First-principles data

## Hf4In3C2Cl2 (P-3m1)
r2SCAN+rVV10 results
spin polarisation of the current, negative for the minority spin: 0.0 %
root-mean-square Fermi velocity: 7.05 10⁵ m/s
lowest plasma frequency of any direction: 0.29 eV
resistivity times mean free path: 30.4 10⁻¹⁶ Ω m²
resistivity times mean free path, along the best axis: 20.4 10⁻¹⁶ Ω m²
highest plasma frequency of any direction: 4.36 eV

## BaPdSi (P213)
r2SCAN results
spin polarisation of the current, negative for the minority spin: 0.0 %
lowest plasma frequency of any direction: 2.26 eV
highest plasma frequency of any direction: 2.26 eV
resistivity times mean free path: 46.1 10⁻¹⁶ Ω m²
resistivity times mean free path, along the best axis: 46.1 10⁻¹⁶ Ω m²
resistivity times mean free path, along the worst axis: 46.1 10⁻¹⁶ Ω m²

## SrCuSi (P63/mmc)
r2SCAN results
spin polarisation of the current, negative for the minority spin: 0.0 %

## Ba3ReN3 (P63/m)
r2SCAN+rVV10 results
spin polarisation of the current, negative for the minority spin: 0.0 %
root-mean-square Fermi velocity: 1.79 10⁵ m/s
lowest plasma frequency of any direction: 1.27 eV
resistivity times mean free path: 51.1 10⁻¹⁶ Ω m²
resistivity times mean free path, along the best axis: 36.6 10⁻¹⁶ Ω m²
resistivity times mean free path, along the worst axis: 63.5 10⁻¹⁶ Ω m²

## Sc3ReC4 (Immm)
r2SCAN+rVV10 results
spin polarisation of the current, negative for the minority spin: 0.0 %
root-mean-square Fermi velocity: 4.36 10⁵ m/s
lowest plasma frequency of any direction: 1.64 eV
resistivity times mean free path: 35.6 10⁻¹⁶ Ω m²
resistivity times mean free path, along the best axis: 20.7 10⁻¹⁶ Ω m²
resistivity times mean free path, along the worst axis: 73.2 10⁻¹⁶ Ω m²

## Sr7Tl6Br2 (Fm-3m)
r2SCAN+rVV10 results
spin polarisation of the current, negative for the minority spin: 75 %
root-mean-square Fermi velocity: 3.11 10⁵ m/s
lowest plasma frequency of any direction: 2.11 eV
resistivity times mean free path: 41.6 10⁻¹⁶ Ω m²
resistivity times mean free path, along the best axis: 41.6 10⁻¹⁶ Ω m²
resistivity times mean free path, along the worst axis: 41.6 10⁻¹⁶ Ω m²

## CaMg2NiIn2 (Cmcm)
r2SCAN results
spin polarisation of the current, negative for the minority spin: 0.0 %
lowest plasma frequency of any direction: 4.14 eV
highest plasma frequency of any direction: 5.28 eV
resistivity times mean free path: 14.7 10⁻¹⁶ Ω m²
resistivity times mean free path, along the best axis: 11.9 10⁻¹⁶ Ω m²
resistivity times mean free path, along the worst axis: 17.4 10⁻¹⁶ Ω m²

## NaAuGa (Imm2)
r2SCAN results
spin polarisation of the current, negative for the minority spin: 0.0 %
lowest plasma frequency of any direction: 3.56 eV
highest plasma frequency of any direction: 6.06 eV
resistivity times mean free path: 16.9 10⁻¹⁶ Ω m²
resistivity times mean free path, along the best axis: 11.0 10⁻¹⁶ Ω m²
resistivity times mean free path, along the worst axis: 25.0 10⁻¹⁶ Ω m²

## Cs2Cd6As5 (R-3m)
r2SCAN results
spin polarisation of the current, negative for the minority spin: 0.0 %
lowest plasma frequency of any direction: 0.45 eV
highest plasma frequency of any direction: 1.55 eV
resistivity times mean free path: 72.4 10⁻¹⁶ Ω m²
resistivity times mean free path, along the best axis: 51.6 10⁻¹⁶ Ω m²
resistivity times mean free path, along the worst axis: 374.5 10⁻¹⁶ Ω m²

## Pd2PtTl3 (Cmmm)
r2SCAN results
spin polarisation of the current, negative for the minority spin: 0.0 %

## RbZr4S8 (I4/m)
r2SCAN+rVV10 results
spin polarisation of the current, negative for the minority spin: 0.0 %
root-mean-square Fermi velocity: 3.06 10⁵ m/s
lowest plasma frequency of any direction: 0.84 eV
resistivity times mean free path: 49.1 10⁻¹⁶ Ω m²
resistivity times mean free path, along the best axis: 20.0 10⁻¹⁶ Ω m²
resistivity times mean free path, along the worst axis: 180.2 10⁻¹⁶ Ω m²

## K3Ni2P2 (C2/m)
PBEsol results
spin polarisation of the current, negative for the minority spin: 0.0 %
ratio of the highest to the middle plasma frequency: 2.9